Simulation summary

| compound | symmetry | theory | result |
|---|---|---|---|
| Li2AgNp3S8 | R3m, no. 160 | r²SCAN | nearest neighbours (Li–S) 2.55 Å; nearest neighbours (Ag–S) 2.56 Å; nearest neighbours (Np–S) 2.65 Å |
| Bi25VO40 | C2, no. 5 | r²SCAN | electrons per atom (filled shells, Bi 6s) 1.7; band centre from the valence band top (filled shells, Bi 6s) -8.57 eV; electrons per atom (filled shells, Bi 6p) 1.4; band centre from the valence band top (filled shells, Bi 6p) -3.77 eV; electrons per atom (filled shells, V 3d) 3.0; band centre from the valence band top (filled shells, V 3d) -3.85 eV |
| HfZr2InN | P4/mmm, no. 123 | r²SCAN | states at the Fermi level per eV per atom of its element (Hf 5d) 0.55; states at the Fermi level per eV per atom of its element (Zr 4d) 1.25; states at the Fermi level per eV per atom of its element (In 5s) 0.017; states at the Fermi level per eV per atom of its element (In 5p) 0.12; states at the Fermi level per eV per atom of its element (N 2p) 0.10 |
| TiRh3Ga2 | P4/mmm, no. 123 | r²SCAN | energy of formation -0.79 eV/atom |